N2(ads) → 2 N(ads) on Ir(211) with 11.0 preadsorbed F atoms per nm², 1.09 nm² surface supercell by RPBE//rev-vdW-DF2 (remark: the barrier may be too high, as the path starts above the reactants' lowest state; the layer rearranges into a higher form than its reference, and a lower one may exist) → TS energy vs. gas-phase reactant 3.25 eV, transition-state energy relative to that on the clean surface, both referenced to the gas phase 1.86 eV
amorphous InGaZnO4 generated with a cooling rate of 270 K/ps, O atom (bonded to 1 In, 2 Ga and 1 Zn; 2.68 Å from the defect) at an O vacancy holding two H (charge +2; as one H on metal and a hydroxyl; the missing O was bonded to 2 In and 2 Zn; nearest metals Zn at 1.7 Å, Zn at 1.9 Å, In at 2.9 Å, In at 3.4 Å and Ga at 3.5 Å) by HSE06 on r²SCAN geometries (remark: such values missed their lab check; a learned potential made the glass; includes a lasting rearrangement of the glass) → ¹⁷O NMR quadrupolar coupling parameter C_Q 2.97 MHz
the reaction MoO2(CH3)I* → MoO2I* + CH3* on Mo(321) by r²SCAN+rVV10//rev-vdW-DF2 (remark: the same calculation in rev-vdW-DF2 missed its lab check; only an estimate, as no saddle converged) → Ea from the adsorbed reactant 0.59 eV
Ti(N(CH3)2)2Cl2* + Al(CH3)2* → Ti(N(CH3)2)2Cl* + Al(CH3)2Cl* on the Al-terminated γ-TiAl(110) surface by rev-vdW-DF2 (remark: this method puts whole depositions too far uphill) → reaction energy with each species adsorbed separately -0.12 eV
cyclo[C(CC)CHCHC(CH2)CHCH]* → cyclo[C(CC)CHCHC(CH)CHCH]* + H* on Ru(0001) by harmonic transition-state theory on r²SCAN+rVV10//rev-vdW-DF2 (remark: the same calculation in rev-vdW-DF2 missed its lab check on barriers) → log10 of the forward rate coefficient in s⁻¹ at 200 °C 7.6, log10 of the forward rate coefficient in s⁻¹ at 300 °C 8.5, log10 of the forward rate coefficient in s⁻¹ at 400 °C 9.2, log10 of the reverse rate constant in s⁻¹ at 300 °C, per site at unit coverages 7.4
a-In–Ga–Zn–O with cation ratio In:Ga:Zn = 2:2:1, In atom (bonded to 5 O; 3.23 Å from the defect) at interstitial H (charge -1; as a hydroxyl; nearest metals In at 2.6 Å, In at 2.6 Å, In at 2.8 Å, Zn at 3.1 Å and In at 3.2 Å) by r2SCAN (remark: not checked against measurements; a learned potential made the glass; metals trap two of the electrons, and in HSE06 such forms are almost never as stable as charge +1; includes a lasting rearrangement of the glass; without the cell's charged background, about 0.2 eV higher per unit of positive charge; with the core hole its sign may differ) → initial-state In 1s binding energy relative to the average for indium in the defect-free film -0.07 eV, initial-state In 1s core-level binding energy shift relative to the same atom in the defect-free structure 0.03 eV
aqueous cleavage of the Si-Ge bond of Si(OSiH3)3-GeH3 (a cluster model of SiGe under its native oxide) by water, 3 additional explicit water molecules, pure water, associative mechanism by r²SCAN-D4/SMD//B3LYP-D4 (remark: this method missed its lab check; in ωB97M-V/SMD it lies below a neighboring minimum, so is no barrier from that side) → free energy of the H-transfer transition state TS3 relative to the isolated reactants at 25 °C 30.7 kJ/mol
isolated W atom on free-standing monolayer 1H-MoS2 with one Nb-for-Mo substitution by rev-vdW-DF2 on r²SCAN+rVV10 geometries (remark: the same calculation in r2SCAN+rVV10 missed its lab check; a lower state that displaces an atom of the sheet isn't counted) → binding energy at the most stable site, relative to the free atom (positive = bound) 4.61 eV, most favorable site energy, adatom on the perfect sheet as reference -2.48 eV